* V_O near an interface of HfO₂/SiO₂/Si(001), amorphous HfO₂ side of the first SiO₂/HfO₂ boundary, interface 2, depth 1.6 Å, site coordinated to 3 Hf: HISS (remark: one site in one model; one charge is only metastable; the defect moves or rebonds away from this site; the same calculation in HSE06 missed its lab check) transition level above valence band of Si (+1/0) 1.57 eV
* interstitial O near the SiO₂/Si(001) interface, 0.4 Å into the Si from interface 1, bonded to 2 Si at charge +2, bonded to 2 Si at charge -2: r2SCAN (remark: one site in one model; one charge is only metastable; includes a wider rearrangement of the stack; its rebonding leaves an atom further out short of a bond; the defect moves or rebonds away from this site; the same calculation in HSE06 missed its lab check) transition level above valence band of Si (0/-1) 2.84 eV, transition level above valence band of Si (0/-2) 1.94 eV
* regular Si-Si bond near the Si₄O₅N₂/Si(001) interface with an O atom added, 0.1 Å into the a-Si₄O₅N₂ from interface 2: HSE06 (remark: one site in one model; one charge is only metastable; the defect moves or rebonds away from this site; this method missed its lab check) transition level above valence band of Si (+2/0) -0.45 eV, transition level above valence band of Si (+1/0) -1.00 eV